Computed values

corundum (aluminum oxide), vacancy–C complex (Vac_O–C_O), lowest-energy configuration for each charge state by DD-r²SCAN (remark: the supercell may bias an open shell's anisotropy; not checked against measurements) → rate of change of the formation energy with equibiaxial tensile strain in (001), charge +1, Fermi level at the top of the valence band -187 meV/%, minimum ∂E_form/∂ε over orientations, uniaxial tension along [100] with lateral relaxation, charge state +1, Fermi level at E_v -105 meV/%, strain coefficient of the formation energy (tension positive) for uniaxial loading along [100] with free lateral relaxation, most positive over orientations, charge +1, Fermi level at E_V -31 meV/%
amorphous InGaZnO4 of low density (5.24 g/cm³), In atom (bonded to 5 O at 2.08 to 2.17 Å), defect-free, quenched sample 1 by r²SCAN with semicore states (remark: such values missed their lab check, which had only other elements; a learned potential made the glass) → indium-115 quadrupolar coupling C_Q -224 MHz
one zinc atom on an unsupported 1H-phase MoS₂ monolayer with one sulfur vacancy on the upper side, adatom arriving from the upper side, at its relaxed position by r²SCAN+rVV10 (remark: this method missed its lab check) → h above the central plane of the sheet 1.80 Å
gaseous SnF3(AsH3), name: (arsine)trifluorotin by ωB97M-V//ωB97X-D3(BJ) (remark: not checked against measurements) → adiabatic EA (anion relaxes to weakly associated fragments) 4.06 eV
gaseous YCl3(AsH3)⁺, doublet, cation of: (arsine)trichloroyttrium by ωB97X-D3(BJ) → zero-point energy correction 0.784 eV, lowest harmonic frequency 51 1/cm, highest normal-mode frequency (harmonic) 2398 1/cm
gaseous W(C2H4)2(CO)4, from the crystal with space group Aea2, 2 formula units per primitive cell by rev-vdW-DF2 → permanent electric dipole moment (μ) 0.00 D, lowest harmonic frequency 56 1/cm, mean distance between bonded tungsten and carbon atoms 2.184 Å
zinc blende cadmium sulphide (F4̄3m), substitutional Ga impurity at the Cd site (Ga_Cd), μ_i = μ_i(pure element) for every species by rev-vdW-DF2 with HSE06 band edges (remark: not checked against measurements) → ΔH_f (E_F = E_VBM + E_g/2) -0.52 eV, equilibrium charge state for a mid-gap Fermi level 1 e
bare (1̄11) surface of monoclinic HfO₂, reaction Hf* + HCOOH(g) → Hf(HCOO)* + H* (on O) at a top Hf atom (originally bonded to 6 O), surface area of 1.31 nm² per cell by ωB97M-V//r²SCAN+rVV10 (remark: not checked against measurements) → reaction energy of ligand uptake -3.02 eV
Ni(EtCp)2 adsorbed on Ni-terminated δ-Ni2Si(100) (axes b < a < c) precovered with 22.9 Ni per nm², in-plane cell area 1.57 nm² by optB88-vdW//rev-vdW-DF2 (remark: the same calculation in rev-vdW-DF2 missed its lab check on clean surfaces) → E_ad (negative = bound) -2.51 eV, adsorption energy relative to that on the clean surface (positive = destabilized) -0.41 eV
gas-phase dissociative electron attachment e⁻ + Re(O)Me → ReMe⁻ + O by B2GP-PLYP-D3(BJ)//ωB97X-D3(BJ) (remark: not checked against measurements; includes a large, rough spin-orbit shift) → minimum energy thermochemically required for the reaction at 0 K 6.20 eV
a free-standing (100) film of 6 cation layers cut from non-polar orthorhombic (Pbcn) Hf0.5Zr0.5O2, indexed on a 4.9 × 5.7 × 5.2 Å cell, Hf and Zr in alternate planes, at -1.5% biaxial strain, bare by HSE06 on r²SCAN+rVV10 geometries (remark: not checked against measurements; it may have no barrier to the lower form; only metastable) → E_surf (mean of both faces, relative to the equally strained crystal) 2.0 J m⁻², E − E_bulk(monoclinic P21/c, unstrained) 709.2 meV per cation, magnitude of the vacuum-level offset between the two faces 0.48 eV
Al at the coincidence interface of Cu(111) with N-terminated TiN(111), one solute atom per 0.66 nm², matched at 4:3 surface cells, rotated by 30°, TiN strained by -2.4% and -2.4% by RPBE (remark: not checked against measurements; an idealized interface, with no sites tried inside the TiN) → solute binding energy at the most stable site relative to a substitutional site in bulk Cu, negative if bound -0.49 eV
tetragonal pentamolybdenum trisilicide, monocrystalline, zero surface specularity, mean over crystallographic orientations by r²SCAN + a Boltzmann size-effect model (remark: not checked against measurements; its bulk resistivity comes from a calculation that missed its lab check) → resistivity at 295 K for a film thickness of 5 nm 58.2 μΩ·cm, resistivity at 295 K for a film thickness of 10 nm 50.0 μΩ·cm, resistivity at 295 K for a film thickness of 20 nm 46.0 μΩ·cm, resistivity at 295 K for a film thickness of 50 nm 43.8 μΩ·cm
CH₃NH₂_ads → CH₃_ads + NH₂_ads on Mo₂N(001) (β phase, Mo/N surface termination) by harmonic transition-state theory on RPBE//rev-vdW-DF2 → log₁₀ of the forward rate constant k_f (s⁻¹) at 200 °C -9.9, log₁₀ of the forward rate constant k_f (s⁻¹) at 300 °C -5.8, log₁₀ of the forward rate constant k_f (s⁻¹) at 400 °C -2.9, log10(k_rev/s⁻¹) at 300 °C, per site at unit coverages -8.4, reactive sticking coefficient at 300 °C (log10) -16.7
one Re atom on free-standing graphene with a single C vacancy whose 3 rim atoms are replaced by N, at the transition state for passing through by r²SCAN+rVV10 → vertical distance from the sheet midplane 0.94 Å, net Bader charge of Re 1.31 e, Hirshfeld spin population of Re, N↑ − N↓ 0.18 μ_B, total magnetization 0 μ_B, shortest Re-N distance 1.84 Å, shortest Re-C distance 2.40 Å
TiAlN2 (I41/amd), Ru migration by the vacancy mechanism, an ordered alloy, on N's site, paired with a vacancy of N by RPBE on r²SCAN geometries (remark: the same calculation in r2SCAN missed its lab check; a lower path may be missing; diffusion in real samples may be far faster) → activation energy of diffusion with equilibrium vacancies, referenced to N₂ 5.28 eV
gaseous TeI3, name: tellurium triiodide by binary-encounter-Bethe (BEB) theory on Hartree-Fock orbitals with an ωB97M-V threshold (remark: not checked against measurements) → Maxwell-averaged electron ionisation rate coefficient ⟨σv⟩ at T_e = 2 eV 1.2e-15 m³/s, Maxwell-averaged electron ionisation rate coefficient ⟨σv⟩ at T_e = 3 eV 8.4e-15 m³/s, Maxwell-averaged electron ionisation rate coefficient ⟨σv⟩ at T_e = 5 eV 4.5e-14 m³/s, Maxwell-averaged electron ionisation rate coefficient ⟨σv⟩ at T_e = 10 eV 1.9e-13 m³/s
otherwise H-passivated 4H-SiC(112̄0), reaction BH2* → BH* + H* (decomposition of an adsorbed fragment; the group's H moves to a surface C atom that is bonded to its site) at two bonded surface atoms (Si-BH2 and bare C), A = 1.07 nm² per surface cell by rev-vdW-DF2//r²SCAN+rVV10 (remark: not checked against measurements; other bonds change too; the initial surface has a lower form; the surface rearranged as it relaxed) → E_rxn -0.01 eV
wz-CoO(0001) with 5.7 bridging OH nm⁻², as a model of the native oxide on cobalt, tetrakis(dimethylamido)hafnium adsorbed on a full inhibitor layer of acetic acid (bound by AcOH + OH* → C2H3O2* + H2O; 5.7 per nm²), A = 1.40 nm² per cell by r²SCAN+rVV10 → nearest-neighbour distance from the molecule's H to inhibitor O 2.30 Å, Hf height of the precursor above the pristine layer's top heavy atom 3.1 Å, net Bader charge of the adsorbed molecule 0.01 e
amorphous SiO₂ with 4.1 OH per 100 Å² of surface, reaction [C4H7O2]* + Ru(tmm)(CO)3 → [C4H7O2]Ru(tmm)(CO)2* + CO (Ru(tmm)(CO)3 = tricarbonyl(trimethylenemethane)ruthenium) at a full inhibitor layer of butanoic acid (bound by nPrCOOH + OH* → C4H7O2* + H2O; 3.4 per nm²), less one molecule per cell,, A = 1.45 nm², P = 10 Pa by transition-state theory on rev-vdW-DF2//r²SCAN+rVV10 (remark: not checked against measurements; an unconfirmed saddle; one patch of a glass that a learned potential made; the slab has a lower form; with estimated vibrations) → log10 of the forward rate constant from the adsorbed state (s⁻¹) at 250 °C -3.7
the gas-phase dissociative ionization e⁻ + TaEtCl3 → TaEtCl2⁺ (rearranged) + Cl + 2 e⁻ by B2GP-PLYP-D3(BJ)//ωB97X-D3(BJ) (remark: not checked against measurements) → minimum energy thermochemically required for the reaction at 0 K 11.31 eV
bare monoclinic WO₃(001) substrate, ordered monolayer of the phosphonic acid C12H11O3P (R-PO(OH)2 → RPO3H* + H*, R = biphenyl-4-yl, H* on a surface anion) by rev-vdW-DF2 (remark: not checked against measurements; a small difference, which magnifies errors; at one density or more, protons moved, so the layer isn't quite the equation's product) → differential reaction energy per molecule from 1.84 to 3.69 molecules/nm² (negative = favorable) -2.7 eV
clean Ru(0001), surface Ru atom (bonded to 9 Ru, and to N of the adsorbate; level with the adsorbate-free surface's top heavy atom) beside intact adsorbed 1,2,4-triazole, adsorption density 0.99 nm⁻² by r²SCAN+rVV10 → minimum Ru–Ru bond length 2.56 Å, largest bond length d(Ru–Ru) 2.78 Å, surface–adsorbate Ru–N bond length 2.12 Å
removal of one hydrogen atom from an isolated MoHCl₂ molecule to leave MoCl₂ by B2GP-PLYP-D3(BJ)//ωB97X-D3(BJ) (remark: not checked against measurements) → bond cleavage energy at 0 K 2.42 eV
sodium–iron neutral-atom pair in isolation, head-on impact, CM-frame energies, lowest electronic state obtained by scalar-relativistic CCSD(T) (remark: not checked against measurements) → closest-approach distance at 1 eV 1.954 Å, closest-approach distance at 3 eV 1.693 Å, closest-approach distance at 10 eV 1.386 Å, closest-approach distance at 30 eV 1.124 Å, closest-approach distance at 100 eV 0.857 Å, closest-approach distance at 300 eV 0.615 Å
reaction Ni(CH2CHCH2)Cp(g) + 3 AlH3(N(CH3)3)(g) → NiAl3(s) + 3/2 CpH(g) + 3 N(CH3)3(g) + 4 H2(g) + 1/2 CH4(g) by rev-vdW-DF2 (remark: this method missed its lab check, putting depositions too far uphill) → ΔE_el for the reaction -2.42 eV, Gibbs free energy of reaction at 200 °C and 1 bar partial pressure of each gas -5.40 eV, Gibbs free energy of reaction at 300 °C and 1 bar partial pressure of each gas -5.99 eV, Gibbs free energy of reaction at 400 °C and 1 bar partial pressure of each gas -6.59 eV
substitutional fluorine impurity (F_O) in an amorphous oxide of Ga and Zn in the atomic ratio 1:5, on a host O site, original nearest neighbours Zn (1.88 Å), Zn (1.90 Å) and Ga (1.98 Å) by DD-PBE0 (remark: a learned potential made the glass; not checked against measurements; one site in one model) → (+/−) defect level below the bottom of the conduction band -0.49 eV
nitrogen–cadmium neutral-atom pair in isolation, head-on impact, CM-frame energies, lowest electronic state obtained by scalar-relativistic MP2 (remark: not checked against measurements) → closest-approach distance at 1 eV 1.892 Å, closest-approach distance at 3 eV 1.599 Å, closest-approach distance at 10 eV 1.358 Å, closest-approach distance at 30 eV 1.118 Å, closest-approach distance at 100 eV 0.856 Å, closest-approach distance at 300 eV 0.645 Å
wurtzite AlN (P63mc), interstitial Mg by r²SCAN → nearest-neighbour Mg–N distance, charge state +2 2.01 Å, nearest-neighbour Mg–N distance, charge state 0 1.99 Å
Ni₂Al₃ (P3̄m1), H interstitial defect (Hᵢ), P_H₂ = 1 bar, solid solution only, compounds not considered by r²SCAN+rVV10 on rescaled r²SCAN geometries (remark: not checked against measurements) → log10 of the hydrogen solubility (atoms per host atom) at 100 °C -8.0, log10 of the hydrogen solubility (atoms per host atom) at 400 °C -5.9, log10 of the hydrogen solubility (atoms per host atom) at 800 °C -4.9
anatase TiO₂ co-doped with 1 Ba and 2 Ta on Ti sites per 8 formula units, most stable configuration found, fully relaxed cell, P2 symmetry, ideal anatase axes with a ≤ b by GGA-PBEsol (remark: not checked against measurements) → unit cell parameter a 3.828 Å, unit-cell edge length b 3.828 Å, c 10.900 Å, V_cell/Z 39.94 Å3, largest departure of a unit-cell angle from 90° 0.2 deg
Be-substituted wurtzite ZnO (25% cation-site substitution), single-domain (0001) epitaxial film, -3% biaxial strain, alloy modeled by one Zn₃₆Be₁₂O₄₈ SQS by LDA (remark: the same calculation in r2SCAN+rVV10 missed its lab check; functionals disagree widely) → d33,f (clamped film, out-of-plane) 2.13 pm/V